DFT results

- Si$_{0.5}$Ge$_{0.5}$(100) with OH and H coadsorbed at the Si and Ge sites, respectively, of every dimer, on alternate sides of the row, F atom (in F4S, which has no bond to the surface; bonded to S; accepting an H bond from O; one of 2 alike) of reacted SF6 (split into F4S (with no bond to the surface) and 2 × F (on Si)), surface concentration Γ = 0.82 nm⁻²: r²SCAN ΔSCF on r²SCAN+rVV10 geometries (remark: not checked against measurements; one random arrangement of the alloy; other products may be lower) initial-state contribution to the F 1s core-level shift relative to F bonded to S in gas-phase SF$_{6}$ -2.15 eV
- pristine AlN (10$\bar{1}$0) facet, F atom (in F4Mo; bonded to Mo, and to Al of the surface; F-Mo 2.17 Å, F-surface Al 1.79 Å; one of 2 alike) of reacted MoF6 (split into F4Mo (on Al and N) and 2 × F (on Al)), surface concentration Γ = 1.08 nm⁻²: r²SCAN ΔSCF on r²SCAN+rVV10 geometries (remark: not checked against measurements; other products may be lower) initial-state contribution to the F 1s core-level shift relative to F bonded to Mo in gas-phase MoF$_{6}$ -1.43 eV